Calculated properties

an O vacancy near the interface of SiO2 on the polar faces of GaN, 1.1 Å into the amorphous SiO2 from interface 2, the N face, (000-1), of GaN against SiO2, total charge 0, reaction: Si-Si + H2O → Si-OH + H-Si by r2SCAN meta-GGA (remark: one path at one site in one model; an end point may not be fully relaxed; the path dips below its end; not checked against measurements) → energy of the final state relative to the neutral site alone and H2O in the gas 0.06 eV